When ZrWTiN2 in Cc is calculated with DFT-r2SCAN, the average Ti-site bond length (4 nearest neighbors) is 2.116 Å.